Mo diffusion in fcc Rh along the Σ3 (112) symmetric tilt grain boundary with tilt axis [1-10] was studied in PBEsol (remark: the same calculation in r2SCAN missed its lab check), where its energy of the substitutional Mo above the most stable state of Mo there equals 0.00 eV, its energy of the pair of substitutional Mo and a vacancy on Rh sites above the most stable state of Mo there equals 1.63 eV and its energy of the Mo interstitial or interstitialcy above the most stable state of Mo there equals 2.93 eV.

Within r2SCAN molecular dynamics, the recoil ejection of F from the surface of (111)-oriented Si slab with one Si-H bond per top atom, to which 2.6 HF per nm² is then added (kick along the outward normal to the F atom, which has 1 F-Si bond to the surface and is outermost, 1.15 nm² cell at 0 K, one trajectory after a recoil of 4.881 eV, the departing fragment being the kicked atoms with any ligands that hung on them, less any that have broken away) is found to have a kinetic energy of the departing fragment along the normal (at 7.88 fs) of 3.95 eV, a kinetic energy of the departing fragment along the normal (at 16.75 fs) of 2.17 eV, a kinetic energy of the departing fragment along the normal (at 33.25 fs) of 0.17 eV, a kinetic energy of the departing fragment along the normal (at 55.75 fs) of 0.88 eV and a kinetic energy of the departing fragment along the normal (at 142.75 fs) of 0.07 eV.

A H_i-Mg_C pair in cubic diamond (C) (charge -1, Cs symmetry, local vibrational mode: the highest of 4, mainly a stretch of C-H) was studied in r²SCAN (remark: may depend on the cell's size and k-points; rough, as the stretch pulls hard on its neighbours), where its harmonic wavenumber equals 3897 cm-1, its harmonic wavenumber (D in place of the defect's H) equals 2832 cm-1 and its harmonic wavenumber (¹³C in place of ¹²C at a C 1.03 Å from the defect's H) equals 3890 cm-1.

A Si atom (bonded to 2 H and I, and to O of the surface) of intact adsorbed SiH2I2 on bare monoclinic ZrO2(-111) (coverage 0.75 per nm²) was studied in r2SCAN ΔSCF on r2SCAN+rVV10 geometries (remark: not checked against measurements; partly dissociated, with a bond stretched by over 18%; at best metastable, as a reacted form is lower), where its core-level Si 2p3/2 binding-energy shift (relative to Si bonded to 2 H and 2 I in gaseous SiH2I2) equals -1.29 eV, its initial-state part of the Si 2p3/2 shift (relative to Si bonded to 2 H and 2 I in gaseous SiH2I2) equals -0.33 eV and its final-state (screening) part of the Si 2p3/2 shift (relative to Si bonded to 2 H and 2 I in gaseous SiH2I2) equals -0.96 eV.

The N adatom on the (111) surface of Ir (Fm-3m, cubic) (unreconstructed, with the B step (close-packed, with a triangular microfacet), on the vicinal (332) surface with terraces 12.5 Å wide, one N per 8.1 Å of step, with N at the step, in an hcp hollow, bonded to 1 Ir of the step's edge and 2 Ir of the terrace) was studied in PBEsol, where its height above the unrelaxed step edge equals 1.09 Å, its offset from the unrelaxed step edge towards the lower terrace equals -1.64 Å and its shortest N-Ir distance equals 1.95 Å.

The point defect Ta_Al in ordered Ga0.75Al0.25P (P-43m, cubic) (an ordered alloy, with the pure elements as reservoirs) was studied in r2SCAN with HSE06 band edges (remark: not checked against measurements), where its formation energy with Fermi level in mid gap equals 2.46 eV and its most stable charge with Fermi level in mid gap equals 0.00 e.

a 2-atom Nb cluster on hydroxylated monoclinic HfO2(-111), with 2.3 terminal OH and 2.3 bridging OH per nm² was studied in r2SCAN+rVV10 (remark: this method missed its lab check; reactions weren't searched for, so a lower one may exist), where its energy of a form that breaks surface bonds, relative to the lowest intact form equals -0.35 eV.

Within ωB97X-D3(BJ), the gas-phase abstraction Ru(PhEt)(chd) + F → Ru(cyclo[CH2CHCHCHCHCH])(PhEt) + HF (PhEt: ethylbenzene, chd: 1,3-cyclohexadiene) is found to have a Hirshfeld charge on the Ru in the first product of 0.29 e, a F-H distance (new bond in the second product) of 0.93 Å, a F-H Mayer bond order (new bond in the second product) of 0.97 and a Hirshfeld charge on the F in the second product of -0.22 e.

The point defect Mg_i in ordered Ga0.5Al0.5Sb (P-4m2, tetragonal) (an ordered alloy) was studied in r2SCAN+rVV10 with HSE06 band edges (remark: a lower state may be missing; the guest may have taken a host atom's site; spin-orbit coupling matters here, and is left out), where its transition level above valence band (+2/0) equals 0.53 eV and its transition level below conduction band (+2/0) equals 0.56 eV.

The reaction O-H* + InMe2(dmp) → O-InMe(dmp)* + CH4 (first ligand exchange; dmp = 3-dimethylaminopropyl) on hydroxylated α-Al2O3(0001), with 15.3 bridging OH per nm² (1.37 nm² cell) was studied in r2SCAN+rVV10, where its highest occupied level of the slab (before the step, relative to vacuum) equals -5.57 eV, its lowest unoccupied level of the slab (before the step, relative to vacuum) equals -0.60 eV, its highest occupied level of the slab (after the step, with any gaseous product gone, relative to vacuum) equals -5.38 eV and its lowest unoccupied level of the slab (after the step, with any gaseous product gone, relative to vacuum) equals -0.78 eV.

Within r²SCAN, In on C's site in 3C-SiC (F-43m) (charge +1, 2 unpaired electrons) (remark: rough, as its electronic state depends on the k-points) is found to have a displacement of In from the lattice site of 0.06 Å.

The point defect Mn_Zn in wurtzite ZnO (neutral, 5 unpaired electrons, 1e20 defects/cm³, averaged over directions) was studied in HSE06 (partly with r2SCAN force constants) + T-matrix and Boltzmann transport (remark: the same calculation in r2SCAN missed its lab check; leaves out scattering by the defect's spin or reorientation), where its lattice thermal conductivity at 300 K (with only the defect's mass change) equals 53.7 W/(m K) and its lattice thermal conductivity at 300 K (with only the defect's force-constant change) equals 51.8 W/(m K).

Within rev-vdW-DF2, the band of the Zn-O stretch of O bonded to Ga, In and Zn (mixed with the In-O stretch of O bonded to Ga, In and Zn; skeletal bend at Ga bonded to five O; one mode per cell) at the reacting site after the step O-H* + ZnEt2 → O-ZnEt* + C2H6 on amorphous InGaZnO4 with 6.9 OH per nm² (1.2 nm² cell) (remark: one small patch, and a learned potential made the glass; the product may have lower forms) is found to have a mean length of the stretching bonds of 1.882 Å.

A Zr atom (bonded to 4 Cl, and to N of the surface) of intact adsorbed ZrCl4 on a-Si3N4 terminated by F (4.3 nm⁻²) and NH (4.3 nm⁻²) (coverage 0.86 per nm²) was studied in r2SCAN ΔSCF on r2SCAN+rVV10 geometries (remark: not checked against measurements; one small patch, and a learned potential made the glass; the surface is metastable, as it has a lower form; less sure for a transition metal in a compound), where its core-level Zr 3d5/2 binding-energy shift (relative to Zr bonded to 4 Cl in gaseous ZrCl4) equals -1.91 eV, its initial-state part of the Zr 3d5/2 shift (relative to Zr bonded to 4 Cl in gaseous ZrCl4) equals -0.84 eV and its final-state (screening) part of the Zr 3d5/2 shift (relative to Zr bonded to 4 Cl in gaseous ZrCl4) equals -1.07 eV.

one silicon atom on free-standing monolayer hexagonal BN with a B monovacancy whose 3 surrounding atoms are replaced by O was studied in RPBE-D3(0) on r2SCAN+rVV10 geometries (remark: r2SCAN+rVV10 missed the one such barrier measured; bonds of the sheet break open; the atom probably desorbs more easily than it passes; partly strain, at r2SCAN+rVV10's lattice constant), where its barrier to pass through the sheet from where it lands equals 2.20 eV.

Within r²SCAN, O-vacancy defect in an a-In-Ga-O film composition of In:Ga = 1:5 (atomic) (mean over sites) (remark: a learned potential made the glass; not checked against measurements) is found to have a lowest single-hop barrier (charge +2, the vacancy moves) of 0.74 eV.

An ordered monolayer of the carboxylic acid C5H10O2 (R-COOH → RCOO* + H*, R = butyl, H* on a surface anion) on bare AlN(10-10) (4.32 molecules per nm², 2 per cell) was studied in r2SCAN+rVV10 on rev-vdW-DF2 geometries (remark: not checked against measurements), where its reaction energy per molecule (from the uncoated surface and the gas, negative if favourable) equals -4.48 eV.

Within ωB97M(2) with measured sublimation enthalpies and rev-vdW-DF2's formation energy of the solid, the reaction TiCpCl3(g) + 7 SiH3Cl(g) → TiSi2(s) + 5 SiCl2(g) + 5/2 C2H2(g) + 21/2 H2(g) (remark: the same calculation in ωB97M-V missed its lab check) is found to have a reaction enthalpy at 298 K of 12.14 eV.

Within LDA, wurtzite Al0.67Sc0.33N with Y on 16.7% of the cation sites ((0001) film at 0% biaxial strain, one quasi-random Al24Sc16Y8N48 cell, uniform polarization reversal through the layered hexagonal structure) (remark: the same calculation in r2SCAN+rVV10 missed its lab check; real films switch at far lower fields) is found to have an intrinsic coercive field from the path's steepest slope (forward) of 14.3 MV/cm and an intrinsic coercive field from the path's steepest slope (backward) of 14.3 MV/cm.

the reaction [Ce(H2O)8]³⁺ + C3H5O3⁻ ⇌ [Ce(C3H5O3)(H2O)7]²⁺ + H2O in aqueous solution (ligand, in any protonation state: L-lactate) was studied in r2SCAN-D4/SMD//B3LYP-D4 with 12 explicit outer waters (remark: the same calculation in ωB97M-V/SMD missed its lab check; the method's mean absolute error on like measurements is 2.9 log units; Ce's f orbital was held fixed, which can move it by several kJ/mol), where its log10 of the binding constant at 25 °C equals 3.1.

Within HSE06, the point defect Rh_Ge in tetragonal GeO2 (charge +1, spin 1, about D2h symmetry, nucleus: O with 3 Ge at 1.88 to 1.90 Å, 3.92 Å from the atom with the most spin, mean of 8 alike) is found to have an isotropic ¹⁷O hyperfine coupling a of -0.53 MHz, an axial ¹⁷O hyperfine coupling b (A∥ = a + 2b) of -0.66 MHz, a quadrupole coupling eQVzz/h of ¹⁷O of 7.97 MHz, a field-gradient asymmetry η of 0.12, a net spin on the atom (in its Voronoi cell) of 0.005 electrons and a net p spin on the atom (in its PAW sphere) of 0.005 electrons.

Within G0W0@ωB97X-D3(BJ)//ωB97X-D3(BJ), gaseous Ru(CO)2(CNMe) (name: dicarbonyl(methyl isocyanide)ruthenium) (remark: not checked against measurements) is found to have a binding energy of occupied level 7 (counted from the highest, with levels of like energy grouped) of 14.3 eV, a binding energy of occupied level 8 (counted from the highest, with levels of like energy grouped) of 14.6 eV, a binding energy of occupied level 9 (counted from the highest, with levels of like energy grouped) of 15.1 eV, a binding energy of occupied level 10 (counted from the highest, with levels of like energy grouped) of 15.3 eV, a binding energy of occupied level 11 (counted from the highest, with levels of like energy grouped) of 17.0 eV and a binding energy of occupied level 12 (counted from the highest, with levels of like energy grouped) of 17.6 eV.

Within r2SCAN+rVV10//rev-vdW-DF2, the reaction 3/2 ZrSi2(s) + Si2Cl6(g) → 5 Si(s) + 3/2 ZrCl4(g) (remark: this method missed its lab check, putting depositions too far uphill) is found to have an electronic reaction energy of -1.08 eV, a reaction free energy with each gas at 1 bar (200 °C) of -1.53 eV, a reaction free energy with each gas at 1 bar (300 °C) of -1.62 eV and a reaction free energy with each gas at 1 bar (400 °C) of -1.71 eV.

Gallium diffusion by exchange with a vacancy in HfC (Fm-3m, cubic) (on C's site, paired with a vacancy of C) was studied in PBEsol on r2SCAN geometries (remark: not checked against measurements; activation energies built on it missed their lab check), where its migration barrier (in all three dimensions) equals 3.19 eV and its top of the highest hop in which the guest moves (above the lowest guest-vacancy pair) equals 2.34 eV.